reaction Co(iPr-amd)* → Co* + iPr-amd* on Co(0001), iPr-amd: N,N'-diisopropylacetamidinate
functional: rev-vdW-DF2
Co-N bond length in the transition state (breaking bond): 2.61 Å
abs(ν_imag) at the TS, rigid slab: 32 cm⁻¹
net Bader charge of the adsorbate at the transition state: -0.37 e
ZPE difference between transition state and initial state: -0.03 eV

reaction Co(CH3NC(CH3)NCH2)* → Co* + CH3NC(CH3)NCH2* on Co/Si-terminated CoSi(100) precovered with 6.8 SiCl per nm², surface cell area 1.17 nm²
functional: rev-vdW-DF2
remark: the layer has a lower arrangement that the search missed; the saddle has no imaginary mode on a rigid slab; the layer rearranges into a lower form than its reference
Co-N bond length in the transition state (breaking bond): 2.19 Å
net Bader charge of the adsorbate at the transition state: -1.15 e
ZPE difference between transition state and initial state: -0.01 eV

the reaction Co(tmeda)* → Co* + tmeda* on Si-terminated CoSi2(111) precovered with 16.1 Si per nm², 1.12 nm² cell, tmeda: tetramethylethylenediamine
functional: rev-vdW-DF2
Co-N bond length in the transition state (breaking bond): 3.14 Å
abs(ν_imag) at the TS, rigid slab: 58 cm⁻¹
net Bader charge of the adsorbate at the transition state: -0.58 e
ZPE difference between transition state and initial state: -0.10 eV

the reaction Co(Me-amd)2* + H* → Co(Me-amd)* + HMe-amd* on Al/Co-terminated CoAl(110), HMe-amd: N,N'-dimethylacetamidine, Me-amd: N,N'-dimethylacetamidinate
functional: rev-vdW-DF2
remark: the saddle has no imaginary mode on a rigid slab; the program warned about an electronic state; the saddle is only one stage's, and another may be higher; DFT didn't follow the whole path
Co-N bond length in the transition state (breaking bond): 3.47 Å
TS N···H distance (bond formation): 1.03 Å
net Bader charge of the adsorbate at the transition state: -1.29 e
ZPE difference between transition state and initial state: 0.10 eV